First-principles data

crystal	space group	system	functional	remark	isotropic ²⁹Si hyperfine coupling a [MHz]	axial ²⁹Si hyperfine coupling b (A∥ = a + 2b) [MHz]
4H-CSi	-	Cl at the C position adjacent to P at the Si position (Cl_C–P_Si), 4H polytype, charge -1, spin 1/2, on the hexagonal site of C and the quasi-cubic site of Si, about C1 symmetry, nucleus: Si with 4 C at 1.88 to 1.90 Å, 2.67 Å from the atom with the most spin	PBEsol on HSE06 geometries	the isotropic part lacks core polarization	-4.13	-2.05
diamond cubic Si	Fd-3m	Ga on Si's site next to interstitial Cr, charge 0, spin 5/2, about C3v symmetry, nucleus: Si with 4 Si at 2.32 to 2.42 Å and 1 Cr at 2.50 Å, 2.5 Å from the atom with the most spin, mean of 3 alike	HSE06	the isotropic part lacks core polarization	9.05	0.64